Q: What does r2SCAN + T-matrix and Boltzmann transport give for Pt at the Ga position in monoclinic gallium oxide (octahedral Ga site, charge +1, no free-carrier scattering, 1e20 defects/cm³) (remark: this method missed its lab check on dopants that give free carriers; the defect's scattering is probably a little low; the longest shear waves are probably too slow)?
A: The mean phonon-defect scattering rate τ⁻¹ at 1 THz from the force-constant perturbation V$_K$ alone is 0.11 ns⁻¹.

Q: What does r2SCAN + T-matrix and Boltzmann transport give for Pt at a substitutional site in diamond cubic silicon (charge +1, 1 unpaired electron, no free-carrier scattering, 1e20 defects/cm³) (remark: this method missed its lab check on dopants that give free carriers; leaves out scattering by the defect's spin or reorientation; rough, as its electronic state depends on the k-points)?
A: The mean phonon-defect scattering rate τ⁻¹ at 1 THz from the force-constant perturbation V$_K$ alone is 1.8 ns⁻¹, the mean phonon-defect scattering rate τ⁻¹ at 1.5 THz from the force-constant perturbation V$_K$ alone is 15 ns⁻¹, the mean phonon-defect scattering rate τ⁻¹ at 2 THz from the force-constant perturbation V$_K$ alone is 130 ns⁻¹, the mean phonon-defect scattering rate τ⁻¹ at 3 THz from the force-constant perturbation V$_K$ alone is 170 ns⁻¹, the mean phonon-defect scattering rate τ⁻¹ at 4 THz from the force-constant perturbation V$_K$ alone is 110 ns⁻¹ and the mean phonon-defect scattering rate τ⁻¹ at 6 THz from the force-constant perturbation V$_K$ alone is 100 ns⁻¹.

Q: What does PBEsol (partly with r2SCAN force constants) + T-matrix and Boltzmann transport give for Rh at the Si position in 4H-silicon carbide (4H polytype, hexagonal (h) Si site, charge +1, no free-carrier scattering, 1e20 defects/cm³) (remark: the same calculation in r2SCAN missed its lab check on dopants that give free carriers; the defect's scattering is probably a little low; from a small supercell, whose images affect the defect strongly)?
A: The mean phonon-defect scattering rate τ⁻¹ at 2 THz from the force-constant perturbation V$_K$ alone is 0.075 ns⁻¹, the mean phonon-defect scattering rate τ⁻¹ at 3 THz from the force-constant perturbation V$_K$ alone is 0.41 ns⁻¹, the mean phonon-defect scattering rate τ⁻¹ at 4 THz from the force-constant perturbation V$_K$ alone is 1.5 ns⁻¹, the mean phonon-defect scattering rate τ⁻¹ at 6 THz from the force-constant perturbation V$_K$ alone is 22 ns⁻¹, the mean phonon-defect scattering rate τ⁻¹ at 8 THz from the force-constant perturbation V$_K$ alone is 110 ns⁻¹ and the mean phonon-defect scattering rate τ⁻¹ at 12 THz from the force-constant perturbation V$_K$ alone is 61 ns⁻¹.

Q: What does HSE06 (partly with r2SCAN force constants) + T-matrix and Boltzmann transport give for Zr at the In position in zinc-blende indium phosphide (charge +1, no free-carrier scattering, 1e20 defects/cm³) (remark: the same calculation in r2SCAN missed its lab check on dopants that give free carriers; the defect's scattering is probably a little low)?
A: The mean phonon-defect scattering rate τ⁻¹ at 0.5 THz from the force-constant perturbation V$_K$ alone is 0.059 ns⁻¹, the mean phonon-defect scattering rate τ⁻¹ at 1 THz from the force-constant perturbation V$_K$ alone is 1.4 ns⁻¹, the mean phonon-defect scattering rate τ⁻¹ at 1.5 THz from the force-constant perturbation V$_K$ alone is 11 ns⁻¹, the mean phonon-defect scattering rate τ⁻¹ at 2 THz from the force-constant perturbation V$_K$ alone is 31 ns⁻¹ and the mean phonon-defect scattering rate τ⁻¹ at 3 THz from the force-constant perturbation V$_K$ alone is 15 ns⁻¹.